Crystal & Case & Method & Remark & Enthalpy at 298 K relative to the separated reactants [kJ/mol] \\
\hline
reactant complex of the gas-phase ligand exchange Mo(CH2CHCH2)Cp(CO)2 + Al(CH3)3 → Mo(CH2CHCH2)(CH3)(CO)2 + Al(CH3)2Cp & spin multiplicity 1 & ωB97M-V//ωB97X-D3(BJ) & not checked against measurements & -49.2 \\
initial adduct of HfI$_4$ with SiF(OH)(OSiH$_3$)$_2$ in their gas-phase reaction to form Hf(OSiF(OSiH$_3$)$_2$)I3 and HI & singlet; second reactant: a molecular model of a silanol beside a fluoride; surface modeled: silica & ωB97M-V//ωB97X-D3(BJ) & not checked against measurements & -69.8 \\
an intermediate of the gas-phase reaction Si(CH3)3(N(CH3)2) + Si(NH2)4 → Si(CH3)3(NH2) + Si(NH2)3(N(CH3)2) & singlet, with both the old and the new bonds; second reactant: a molecular model of an amino group; surface modeled: silicon nitride & PBE0-D3(BJ)//ωB97X-D3(BJ) & not checked against measurements & 95.0 \\
entrance complex for the Al(CH$_2$)(CH$_3$)$_2$ + H$_2$ abstraction channel of the gas-phase H + Al(CH$_3$)$_3$ reaction & spin doublet & r²SCAN-D4//ωB97X-D3(BJ) & not checked against measurements & -49.2 \\
Ga(C₂H₅)₂Cl···Al(C₂H₅)Cl₂ product complex formed by gas-phase ligand exchange between Ga(C₂H₅)₃ and AlCl₃ & singlet spin state & ωB97M-V//ωB97X-D3(BJ) & not checked against measurements & -147.6 \\
the reactant complex of the gas-phase protolysis Co(acac)2 + N2H4 → Co(NH2NH)(acac) + Hacac & quartet; Hacac: acetylacetone (enol), acac: acetylacetonate & PBE0-D3(BJ)//ωB97X-D3(BJ) & not checked against measurements & -42.5 \\
product complex of the gas-phase ligand exchange Pt(acac)2 + AlH(CH3)2 → PtH(acac) + Al(acac)(CH3)2 & singlet; acac: acetylacetonate & PBE0-D3(BJ)//ωB97X-D3(BJ) & not checked against measurements & -276.8 \\
reactant complex of the gas-phase abstraction CuCl + CH3 → Cu + CH3Cl & spin doublet & PBE0-D3(BJ)//ωB97X-D3(BJ) & not checked against measurements & -122.6 \\
product-side complex on the gas-phase pathway from Hf(CH$_3$CH$_2$NCH$_3$)$_4$ + SiH$_3$OH to Hf(CH$_3$CH$_2$NCH$_3$)$_3$(OSiH$_3$) + CH$_3$CH$_2$NHCH$_3$ & singlet; second reactant: a molecular model of a lone silanol, in its smallest model; surface modeled: silica & PBE0-D3(BJ)//ωB97X-D3(BJ) & not checked against measurements & -150.2 \\
pre-reactive complex in the gas-phase reaction of TaF₅ with (CH₃)₂NNH₂ forming Ta(CH₃N(CH₃)NH)F₄ and HF & singlet spin state & PBE0-D3(BJ)//ωB97X-D3(BJ) & not checked against measurements & -130.1 \\
reactant-side complex on the gas-phase pathway from MoOCl$_4$ + cyclo[OSiH$_2$OSiH$_2$OSiH$_2$OSiH$_2$] to MoO(OSiH$_2$OSiH$_2$OSiH$_2$OSiH$_2$Cl)Cl$_3$ & singlet; second reactant: a molecular model of a siloxane ring of four Si; surface modeled: silica & ωB97M-V//ωB97X-D3(BJ) & not checked against measurements & -40.7 \\
the reactant complex of the gas-phase silylation AlH(CH3)2 + Si2Cl6 → Al(SiCl3)(CH3)2 + SiHCl3 & singlet & r²SCAN-D4//ωB97X-D3(BJ) & not checked against measurements & -26.8 \\
entrance-channel complex of the protolysis TiCl$_4$(g) + HN(CH$_3$)$_2$(g) → Ti(N(CH$_3$)$_2$)Cl$_3$(g) + HCl(g) & spin multiplicity 1 & ωB97M-V//ωB97X-D3(BJ) & not checked against measurements & -81.3 \\
the product complex of the gas-phase ligand exchange TiCl4 + Al(N(CH3)2)3 → Ti(N(CH3)2)Cl3 + Al(N(CH3)2)2Cl & singlet & r²SCAN-D4//ωB97X-D3(BJ) & not checked against measurements & -192.8 \\
post-reactive complex for TaF$_5$ + SiH$_2$Cl$_2$ → TaClF$_4$ + SiH$_2$ClF (ligand exchange, gas phase) & spin multiplicity 1 & PBE0-D3(BJ)//ωB97X-D3(BJ) & not checked against measurements & -39.9 \\
intermediate complex in the ligand exchange MoI$_4$ + Al(CH$_3$)$_2$Cl → MoClI$_3$ + Al(CH$_3$)$_2$I in the gas phase & spin triplet, original bonds retained alongside the new ones & ωB97M-V//ωB97X-D3(BJ) & not checked against measurements & -63.9 \\